DFT results

Ra-Rh compound RaRh2 (No. 212), (110) surface plane
functional: DFT-r2SCAN
specific surface energy: 0.94 J/m^2

Sr-Pt compound SrPt3 (No. 166), (0001) surface plane, another cut
functional: DFT-r2SCAN
specific surface energy: 1.34 J/m^2

Ba3PN(100) (No. 14)
functional: r2SCAN+rVV10
specific surface energy: 0.52 J/m^2

BaZnBiSb (I4/mmm), (118) surface
functional: r2SCAN+rVV10
specific surface energy: 0.65 J/m^2

CaScGe (calcium scandium germanide) (No. 139), (001) surface plane
functional: DFT-r2SCAN
specific surface energy: 0.56 J/m^2

Cs-Li-Pt-Ga compound Cs2LiPt3Ga4 (No. 139), (001) surface plane
functional: DFT-PBE
specific surface energy: 0.03 J/m^2

Ni3Si (Pm-3m), (221) surface, no spin
functional: DFT-PBE
specific surface energy: 2.14 J/m^2

RhBe (Pm-3m), (110) surface
functional: DFT-PBE
specific surface energy: 2.26 J/m^2